Computed values

r²SCAN predicts that V_{Ge}^× in La2AlGe2 in P4/mbm (vs. pure elements, 30 atoms/cell) has a formation energy E_f of 1.68 eV.

r²SCAN gives a neutral Rh-on-Al antisite (8-fold site) in Rh3CoAl4 in P4/mmm (32-atom cell, from the pure elements) a formation energy E_f of 3.27 eV.

MACE-MPA-0 (machine-learned potential) predicts that V_{In}^× (site 2 of 4) in CaY2In9 in P4/mmm (vs. pure elements, 24 atoms/cell) has a formation energy E_f of 1.11 eV.

LDA predicts that V_{Cs}^× in cubic cesium cadmium trichloride in Pm-3m (vs. pure elements, 35 atoms/cell) (remark: doubtful: it includes the strain energy of another functional's geometry) has a formation energy E_f of 6.03 eV.

r2SCAN+D3(BJ) predicts that Br_{La}^× in La2GeBr2 in P-3m1 (vs. pure elements, 35 atoms/cell) has a formation energy E_f of 3.31 eV.

GGA-PBEsol predicts that V_{Mo}^× (next to 8 Mo) in ordered W0.375Mo0.625 in Im-3m (32-atom host supercell, W-rich regime) has a formation energy E_f of 3.01 eV.

r²SCAN predicts that a neutral Br-on-Mn antisite in RbMnCl2Br in I4/mcm (40-atom cell, from the pure elements) has a formation energy E_f of 5.42 eV.

r²SCAN predicts that V_{Ni}^× in Y3Co7Ni2 in C2/m (vs. pure elements, 36 atoms/cell) has a formation energy E_f of 1.10 eV.

r²SCAN gives Co_{Al}^× in Hf3RhCoCuAl3 in P-6 (vs. pure elements, 27 atoms/cell) (remark: doubtful: the cells may be in different spin or electronic states, so their differences needn't come from the stated change) a formation energy E_f of 1.06 eV.

GGA-PBEsol predicts that a neutral Ni-on-Ag antisite in NiAgIn4 in P4/mmm (24-atom cell, from the pure elements) has a formation energy E_f of -0.27 eV.

vdW-DF3-opt1 predicts that V_{S}^× (next to 4 Cd) in PbCd5S3Se3 in Cm (vs. pure elements, 36 atoms/cell) has a formation energy E_f of 2.60 eV.

GGA-PBEsol predicts that V_{S}^× (site 1 of 2) in Y4SiSeS2 in P2/m (vs. pure elements, 32 atoms/cell) has a formation energy E_f of 4.60 eV.

GGA-PBEsol gives Au_{Cu}^× in PdAu6Cu in P4/mmm (vs. pure elements, 32 atoms/cell) a formation energy E_f of 0.14 eV.

LDA gives V_{Ga}^× (site 2 of 3) in ordered In0.25Ga0.75As in P3m1 (vs. pure elements, 32 atoms/cell) (remark: doubtful) a formation energy E_f of 3.08 eV.

OFR2 predicts that Au_{Nb}^× in NbAu2 in I4/mmm (27-atom host supercell, Nb-rich regime) (remark: doubtful: it includes the strain energy of another functional's geometry) has a formation energy E_f of 1.25 eV.

r2SCAN+rVV10 predicts that Tl_{i}^× in NaTl2MnCl6 in I4/m (vs. pure elements, 30 atoms/cell) has a formation energy E_f of -0.11 eV.

r2SCAN+rVV10 gives Hf_{Rh}^× in Hf3Rh3Ni2B in P-62m (vs. pure elements, 27 atoms/cell) a formation energy E_f of 2.09 eV.

GGA-PBEsol predicts that Cu_{i}^× in In4PAs2Sb in P1 (vs. pure elements, 32 atoms/cell) (remark: doubtful) has a formation energy E_f of 1.35 eV.

r²SCAN gives V_{Pb}^× (site 1 of 5) in Pb5SnS5Te in Cm (vs. pure elements, 36 atoms/cell) (remark: doubtful: it includes the strain energy of another functional's geometry) a formation energy E_f of 1.90 eV.

SCAN gives H_{i}^× in Sr2Pt3Sn in R-3m (vs. pure elements, 24 atoms/cell) (remark: doubtful: it includes the strain energy of another functional's geometry) a formation energy E_f of -0.22 eV.

LDA predicts that a neutral C vacancy (site 2 of 3) in Hf8C5N3 in R-3m (32-atom cell, from the pure elements) (remark: doubtful: it includes the strain energy of another functional's geometry) has a formation energy E_f of 1.98 eV.

mBEEF gives V_{Al}^× (site 1 of 2) in TiRu4Al3 in I4/mmm (vs. pure elements, 32 atoms/cell) (remark: doubtful: it includes the strain energy of another functional's geometry) a formation energy E_f of 5.66 eV.

LDA gives O_{i}^× in NaTlSbCl6 in P312 (vs. pure elements, 27 atoms/cell) (remark: doubtful: it includes the strain energy of another functional's geometry) a formation energy E_f of -0.22 eV.

MACE-MPA-0 (machine-learned potential) predicts that a neutral Si-on-Cr antisite in VCrFeSi in F-43m (32-atom cell, from the pure elements) has a formation energy E_f of 1.03 eV.

GGA-PBEsol gives V_{In}^× (site 5 of 7) in In7AlPAs7 in Pmm2 (vs. pure elements, 32 atoms/cell) a formation energy E_f of 3.91 eV.

GGA-PBEsol predicts that V_{S}^× (next to 3 Hg and 1 Zn) in MgHg3Zn2S6 in Cm (vs. pure elements, 36 atoms/cell) has a formation energy E_f of 1.59 eV.

GGA-PBEsol predicts that B_{i}^× in LaRhGa5 in P4/mmm (vs. pure elements, 28 atoms/cell) has a formation energy E_f of 0.84 eV.

GGA-PBEsol predicts that a neutral Cd vacancy (site 3 of 4) in Cd4STe3 in R3m (32-atom cell, from the pure elements) has a formation energy E_f of 2.68 eV.

r²SCAN predicts that a neutral S vacancy (site 4 of 4) in PbSnS2 in C2/m (48-atom cell, from the pure elements) has a formation energy E_f of 1.82 eV.

HSE gives Pt_{Ta}^× in TaPt in P4/nmm (32-atom host supercell, Pt-rich regime) (remark: doubtful: it includes the strain energy of another functional's geometry) a formation energy E_f of 0.22 eV.

HSE predicts that V_{Ca}^× (site 2 of 3) in Ca5In in P4/mmm (24-atom host supercell, Ca-rich regime) (remark: doubtful: it includes the strain energy of another functional's geometry) has a formation energy E_f of 1.39 eV.

LDA gives H_{i}^× in ZnBi2MnO6 in R3 (vs. pure elements, 30 atoms/cell) (remark: doubtful: it includes the strain energy of another functional's geometry) a formation energy E_f of -0.09 eV.